Computed values

We ran r2SCAN+SOC on Cd substituting for Al in Y4AlS3 (Cmmm) (1 in 4) and found that its N(E) within ~0.4 eV of EF is 0.356 states/eV per atom.
When the (100) facet of orthorhombic MgLaNO (Pca2₁) (8.5 Å film) is calculated with r2SCAN+D3(BJ)-ATM, the γ_surf is 0.99 J/m^2.
When hexagonal HfIrIn (P6̄2m) is calculated with PET-MAD-S 1.6 (machine-learned potential), the elastic tensor component C44 is 98.20 GPa, the isotropic Poisson ratio (VRH) is 0.314, the polycrystalline longitudinal elastic wave velocity vl is 4.045 km/s, the S-wave velocity of the polycrystalline material is 2.105 km/s and the Debye temperature ΘD from the average sound velocity is 265.6 K.
When the (010) surface of Ag2HgGeS3Se (Cm) (7.9 Å film) is calculated with r2SCAN, the γ_surf is 0.30 J/m^2.
When the (100) facet of tetragonal Ir₄CuGa₃ (I4/mmm) (6.4 Å film) is calculated with PBEsol, the N(E) within ~0.2 eV of EF is 0.679 states/eV per atom.
When the (112̄0) facet of trigonal PdAg₅Sn₂ (P3m1) (6.1 Å film) is calculated with r2SCAN, the calculated electronic band gap is 0.00 eV.
When a neutral S-on-Te antisite defect (site 5 of 5) in trigonal Cd₂Hg₄STe₅ (P3m1) (36-atom cell) is calculated with r2SCAN, the average outward displacement of the defect's nearest neighbors is -0.208 Å and the displacement d_max of the most displaced host atom is 0.266 Å.
When a neutral Pt vacancy (site 5 of 5) in Pt5Cu4 (P1) (36-atom cell, Pt-rich) is calculated with MS0 (remark: doubtful: it includes the strain energy of another functional's geometry), the E_form is 1.77 eV.
When a (001) film of LuVO4 (about 8 Å thick (on the ordered crystal's own axes), with Se for the outermost O) is calculated with r2SCAN, the work function is 5.02 eV.
We ran HSE06 on the (100) surface of UO3 (P212121) (13.0 Å film) and found that its ionization potential is 7.90 eV.
We ran r2SCAN on tetragonal BaMgCu (P4/nmm) and found that its heat of formation is -0.01 eV/atom.
We ran HSE06 on the (112̄0) facet of trigonal La₃BiS₂ (P3̄m1) (4.3 Å film) and found that its work function is 2.60 eV.
When the (010) facet of monoclinic Ti₄Mo₃ (Cm) (7.9 Å film) is calculated with r2SCAN, the γ_surf is 2.47 J/m^2.
When a neutral Nb-on-Hf antisite defect in orthorhombic HfNbN₂ (Pbcm) (32-atom cell) is calculated with r2SCAN, the average outward displacement of the defect's nearest neighbors is -0.018 Å and the displacement d_max of the most displaced host atom is 0.032 Å.
We ran r2SCAN on monoclinic Fe₂Pt₅Ni₃ (C2/m) and found that its N(E) within ~0.4 eV of EF is 0.728 states/eV per atom, its spin polarisation near the Fermi level is -50.39 % and its highest spin magnetic moment among all atomic sites is 3.335 μ_B.
When VMo4 (C2/m) is calculated with rev-vdW-DF2, the N(E) within ~0.2 eV of EF is 0.542 states/eV per atom.
We ran MACE-MPA-0 (machine-learned potential) on a neutral Ti self-interstitial in cubic Ti₄N (Pm3̄m) (35-atom cell, N-rich) and found that its E_form is 3.90 eV.
We ran r2SCAN on a Hg-for-Au substitution in tetragonal AuCuIn₂Te₄ (I4̄2m) (1 in 5) (remark: doubtful) and found that its substitutional energy is 0.17 eV.
We ran r2SCAN on a neutral Cu-on-Sc antisite (6-fold site) in CsSc3Cu2Te6 (C2/m) (36-atom cell) and found that its average outward displacement of the defect's nearest neighbors is -0.071 Å and its displacement d_max of the most displaced host atom is 0.165 Å.
We ran r2SCAN on Hg substituting for Zn in SrPt2ZnIn (I-4m2) (1 in 5) and found that its length of lattice vector a is 4.302 Å, its c lattice constant is 11.74 Å, its mean dopant–neighbour distance over the 8 closest atoms is 2.948 Å and its per-atom volume change ΔV/V0 is 1.491 %.
We ran r2SCAN on tetragonal CaY₅Ru₄ (P4/mmm) and found that its N(E) within ~0.2 eV of EF is 0.580 states/eV per atom.
We ran PBEsol on a neutral O vacancy (site 3 of 5) in LaBSiO₅ stillwellite (P3₁) (24-atom cell) and found that its calculated largest Eg near the Fermi energy is 3.542 eV and its calculated occupied-unoccupied gap is 3.542 eV.
When a neutral F vacancy (12-fold site) in orthorhombic Ba₂CuF₆ (Cmce) (36-atom cell, from the pure elements) is calculated with SevenNet-0 (machine-learned potential), the E_form is 2.78 eV.
When orthorhombic HfZrMoSi₂ (Cmmm) is calculated with PBEsol, the heat of formation is -0.85 eV/atom.